| crystal | space group | theory | DOS within ~0.2 eV of EF [states/eV per atom] |
|---|---|---|---|
| Zr₂NiPb | P2₁/m, no. 11 | HSE06 | 0.646 |